DFT results

Formula  System  Method  Remark  Result
Si(100)-(2×1), with one Br on each dimer atom  one impact of a neutral 5 eV F atom, incident along the normal, aimed at a point 0.1 Å from the highest Si atom, on a line that passes 0.77 Å from Br 2.1 Å above the top and 0.10 Å from Si at the top, slab at 0 K, depths below the host's highest atom, negative above it  r²SCAN molecular dynamics  one trajectory, not a mean  E_kin of the slab at 51.2 fs 2.06 eV; E_kin of the slab at 62 fs 2.03 eV; E_kin of the slab at 73.6 fs 2.08 eV; E_kin of the slab at 85.1 fs 2.07 eV; E_kin of the slab at 107.8 fs 1.75 eV; E_kin of the slab at 119.3 fs 1.55 eV
monoclinic ZrO₂  Y-for-Zr substitution, net spin 2 μB at charge +1 and 1 μB at charge 0, in a metastable form at charge 0  HSE  the same atoms are lower as another defect; the host also self-traps holes; from an extrapolated curve; such barriers missed their lab check, and real ones can be far lower  classical hole-capture energy barrier from the crossing of the configuration-coordinate curves, initial charge 0 0.11 eV; hole capture barrier from Marcus theory (initial charge state 0) 0.12 eV